Computed values

At the DFT-PBEsol level, In₂ZnGeO₆ (space group R3) shows a volume of 11 Å³/atom.